Computed values

Formula; Symmetry; System; Method; Remark; Result
NaZn2(HPO4)(PO4); P-1; conduction electrons; HSE06+SOC; -; "S (300 K, doping 1e+18 cm⁻³) -406 uV/K; S (300 K, doping 1e+19 cm⁻³) -215 uV/K; S (300 K, doping 1e+20 cm⁻³) -70 uV/K"
InSbS4; P2/m; electrons; HSE06+SOC; -; "S (300 K, doping 1e+18 cm⁻³) -486 uV/K; S (300 K, doping 1e+19 cm⁻³) -289 uV/K; S (300 K, doping 1e+20 cm⁻³) -109 uV/K; S (300 K, doping 1e+21 cm⁻³) -33 uV/K"
Ag5VS4F2; Amm2; conduction electrons; HSE06+SOC; -; "S (300 K, doping 1e+18 cm⁻³) -531 uV/K; S (300 K, doping 1e+19 cm⁻³) -337 uV/K; S (300 K, doping 1e+20 cm⁻³) -165 uV/K; S (300 K, doping 1e+21 cm⁻³) -41 uV/K"
CuAlOSe; P4/nmm; electrons; HSE06+SOC; -; "S (300 K, doping 1e+18 cm⁻³) 56 uV/K; S (300 K, doping 1e+19 cm⁻³) 55 uV/K; S (300 K, doping 1e+20 cm⁻³) 45 uV/K; S (300 K, doping 1e+21 cm⁻³) -28 uV/K"
RbTl(SO4)2; R32; conduction electrons; HSE06+SOC; -; "S (300 K, doping 1e+18 cm⁻³) -543 uV/K; S (300 K, doping 1e+19 cm⁻³) -347 uV/K; S (300 K, doping 1e+20 cm⁻³) -164 uV/K; S (300 K, doping 1e+21 cm⁻³) -33 uV/K"
zinc-blende GaN; F-43m; holes; r²SCAN+SOC; -; "S (300 K, doping 1e+18 cm⁻³) 631 uV/K; S (300 K, doping 1e+19 cm⁻³) 433 uV/K; S (300 K, doping 1e+20 cm⁻³) 240 uV/K; S (300 K, doping 1e+21 cm⁻³) 82 uV/K"
Sr2ZnS3; Pnma; valence-band holes; r²SCAN+SOC; -; "S (300 K, doping 1e+18 cm⁻³) 567 uV/K; S (300 K, doping 1e+19 cm⁻³) 372 uV/K; S (300 K, doping 1e+20 cm⁻³) 198 uV/K; S (300 K, doping 1e+21 cm⁻³) 45 uV/K"
SrTiSi2O7; Cmcm; valence-band holes; r²SCAN+SOC; -; "S (300 K, doping 1e+18 cm⁻³) 661 uV/K; S (300 K, doping 1e+19 cm⁻³) 462 uV/K; S (300 K, doping 1e+20 cm⁻³) 264 uV/K; S (300 K, doping 1e+21 cm⁻³) 78 uV/K"
β-MoSi2; -; conduction electrons; r²SCAN+SOC; The undoped crystal's own electrons and holes change the coefficient by 10 μV/K or more up to 10¹⁹ per cm³ at 300 K, up to 10²⁰ at 600 K and up to 10²⁰ at 900 K, and the second set's often at heavier doping and lower temperature too. Those values, of which some even have their sign reversed, hang on the gap, and on giving electrons and holes the same relaxation time. HSE06 gives these bands a gap of 0.54 eV; "S (300 K, doping 1e+18 cm⁻³) -159 uV/K; S (300 K, doping 1e+19 cm⁻³) -270 uV/K; S (300 K, doping 1e+20 cm⁻³) -112 uV/K; S (300 K, doping 1e+21 cm⁻³) -25 uV/K"
post-aragonite SrCO3; -; valence-band holes; HSE06+SOC; -; "S (300 K, doping 1e+18 cm⁻³) 621 uV/K; S (300 K, doping 1e+19 cm⁻³) 424 uV/K; S (300 K, doping 1e+20 cm⁻³) 233 uV/K; S (300 K, doping 1e+21 cm⁻³) 87 uV/K"
Sc4SeS5; C2/m; valence-band holes; HSE06+SOC; -; "S (300 K, doping 1e+18 cm⁻³) 492 uV/K; S (300 K, doping 1e+19 cm⁻³) 302 uV/K; S (300 K, doping 1e+20 cm⁻³) 157 uV/K; S (300 K, doping 1e+21 cm⁻³) 54 uV/K"
AgHg2AlSe4; I-42m; conduction electrons; r²SCAN+SOC; The undoped crystal's own electrons and holes change the coefficient by 10 μV/K or more up to 10¹⁸ per cm³ at 600 K and up to 10¹⁸ at 900 K, and the second set's often at heavier doping and lower temperature too. Those values hang on the gap, and on giving electrons and holes the same relaxation time. r2SCAN usually makes a gap too narrow. HSE06 gives these bands a gap of 0.93 eV; "S (300 K, doping 1e+18 cm⁻³) -161 uV/K; S (300 K, doping 1e+19 cm⁻³) -54 uV/K"
YNiBC; P4/nmm; valence-band holes; HSE06+SOC; -; "S (300 K, doping 1e+18 cm⁻³) -3 uV/K; S (300 K, doping 1e+19 cm⁻³) -3 uV/K; S (300 K, doping 1e+20 cm⁻³) -3 uV/K; S (300 K, doping 1e+21 cm⁻³) -3 uV/K"
Bi2Te3; Fmm2; conduction electrons; HSE06+SOC; -; "S (300 K, doping 1e+18 cm⁻³) -296 uV/K; S (300 K, doping 1e+19 cm⁻³) -187 uV/K; S (300 K, doping 1e+20 cm⁻³) -42 uV/K"
Na3AlF6; Immm; valence-band holes; HSE06+SOC; -; "S (300 K, doping 1e+18 cm⁻³) 816 uV/K; S (300 K, doping 1e+19 cm⁻³) 618 uV/K; S (300 K, doping 1e+20 cm⁻³) 420 uV/K; S (300 K, doping 1e+21 cm⁻³) 224 uV/K"
NbO2; P2/c; conduction electrons; r²SCAN+SOC; The undoped crystal's own electrons and holes change the coefficient by 10 μV/K or more up to 10²¹ per cm³ at 300 K, up to 10²¹ at 600 K and up to 10²¹ at 900 K, and the second set's often at heavier doping and lower temperature too. Those values, of which some even have their sign reversed, hang on the overlap, and on giving electrons and holes the same relaxation time. r2SCAN can close a real gap; "S (300 K, doping 1e+18 cm⁻³) 8 uV/K; S (300 K, doping 1e+19 cm⁻³) 8 uV/K; S (300 K, doping 1e+20 cm⁻³) 7 uV/K; S (300 K, doping 1e+21 cm⁻³) -15 uV/K"